First-principles data

cubic cesium silver bismuth chloride | r2SCAN+rVV10 | average Bader volume per Cs atom 39.2 Å^3 | average Bader volume per Ag atom 18.0 Å^3 | average Bader volume per Bi atom 19.8 Å^3 | average Bader volume per Cl atom 31.9 Å^3
LiCmTiO4 [P4/nmm, No. 129] | DFT-HSE06 | theoretical lowest direct bandgap 3.34 eV | theoretical band gap with SOC 3.02 eV
Sc6CoTe2 [P-62m, No. 189] | DFT-r2SCAN | net spin moment 0.0 μ_B/atom
ZrTaAl [Imma, No. 74] | DFT-r2SCAN | real part ε_1 of the complex permittivity for 633 nm light -0.79 | absorptive part ε_2 of the complex permittivity for 633 nm light 21